{"compound": "Cu2ZnSiTe2Se2", "space_group": "P1", "method": "r2SCAN+rVV10", "elastic shear modulus [GPa]": 30, "Young's modulus of elasticity [GPa]": 77.7}
{"compound": "MnPdO4", "space_group": "P21/c, #14", "method": "r2SCAN+U", "formation energy per atom [eV atom⁻¹]": -1.17}
{"compound": "BaMgSbF", "space_group": "P4/nmm, #129", "method": "DFT-r2SCAN", "elastic shear modulus [GPa]": 25, "Young's modulus of elasticity [GPa]": 64}
{"compound": "wurtzite CuI", "space_group": "P63mc, #186", "method": "DFT-r2SCAN", "magnetization M [Bohr magnetons per atom]": 0.00}
{"compound": "Nb2Fe3Co", "space_group": "P63/mmc, #194", "method": "the RPA on formation and cohesion (on r2SCAN's orbitals)", "cohesive energy E_coh from ACFDT-RPA [eV atom⁻¹]": 5.25}
{"compound": "Zr2Ni2In", "space_group": "P4/mbm, #127", "method": "DFT-r2SCAN", "magnetization M [Bohr magnetons per atom]": 0.00}
{"compound": "Li6MgH8", "space_group": "Fm-3m", "method": "DFT-r2SCAN", "volumetric mass density [g/cm3]": 0.91, "E_coh [eV atom⁻¹]": 2.40}
{"compound": "NaB3S5", "space_group": "Pna21, #33", "method": "r2SCAN+rVV10", "bulk modulus B [GPa]": 38}
{"compound": "W2N3", "space_group": "Cm, #8", "method": "DFT-r2SCAN", "W d-band centre (occupied states only) [eV]": -4.98}
{"compound": "NaMgSb", "space_group": "P4/nmm, #129", "method": "DFT-r2SCAN", "magnetization M [Bohr magnetons per atom]": 0.00}
{"compound": "Sr2CuTeO6", "space_group": "I4/mmm", "method": "DFT-HSE06", "magnetization M [Bohr magnetons per atom]": 0.00}
{"compound": "KFe2GeN(110) slab", "space_group": "Cmcm, #63", "method": "DFT-r2SCAN", "surface energy γ [J/m^2]": 0.83}
{"compound": "K3Ag3Bi2", "space_group": "R-3m, #166", "method": "r2SCAN+rVV10", "magnetization M [Bohr magnetons per atom]": 0.00}
{"compound": "Mn3FeSi4", "space_group": "R3, #146", "method": "DFT-r2SCAN", "volumetric mass density [g/cm3]": 5.96, "decomposition energy (negative if stable) [meV per atom]": 21, "E_coh [eV atom⁻¹]": 4.44, "DOS at EF [per eV per atom]": 0.29}
{"compound": "elpasolite K2LiInF6", "method": "DFT-r2SCAN", "magnetization M [Bohr magnetons per atom]": 0.00}
{"compound": "Na2BeSe2(110) slab", "space_group": "Ibam, #72", "method": "DFT-r2SCAN", "surface energy γ [J/m^2]": 0.39}
{"compound": "Sr4CaCl10", "space_group": "I4/m", "method": "r2SCAN+rVV10", "atomic volume [Å³/atom]": 27.3}
{"compound": "La3Ge2Si2", "space_group": "Immm, #71", "method": "DFT-r2SCAN", "volumetric mass density [g/cm3]": 5.93, "decomposition energy (negative if stable) [meV per atom]": 27, "E_coh [eV atom⁻¹]": 4.96, "DOS at EF [per eV per atom]": 0.56}
{"compound": "GdNi2P2", "space_group": "I4/mmm, #139", "method": "DFT-r2SCAN", "magnetization M [Bohr magnetons per atom]": 0.00}
{"compound": "CrO2", "space_group": "Pnma, #62", "method": "DFT-HSE06", "formation energy per atom [eV atom⁻¹]": -1.85, "observed": "CrO2 (P42/mnm): formation enthalpy -598 kJ/mol (298 K)"}
{"compound": "Sc4GeN3", "space_group": "P63/mmc, #194", "method": "r2SCAN+rVV10", "volumetric mass density [g/cm3]": 4.62, "decomposition energy (negative if stable) [meV per atom]": 31, "E_coh [eV atom⁻¹]": 6.30, "DOS at EF [per eV per atom]": 0.14}
{"compound": "Y3CoAl3", "space_group": "C2/m", "method": "PBEsol+DMFT at 600 K with a fixed double counting, paramagnetic", "PM-state E_gap (DMFT) [eV]": 0.0, "DFT+DMFT mass enhancement factor": 1.08, "Sommerfeld coefficient γ per formula unit from DMFT [mJ/(mol K²)]": 14.8, "instantaneous local moment (DFT+DMFT) [μB]": 1.425, "long-time μ_loc (DMFT) [μB]": 0.17}
{"compound": "YCuSi", "space_group": "P63/mmc, #194", "method": "derived from the RPA on the volume (on r2SCAN's orbitals)", "RPA mass density [g/cm3]": 5.44}
{"compound": "BaSr2O3", "space_group": "Immm, #71", "method": "DFT-r2SCAN", "atomic volume [Å³/atom]": 18.7}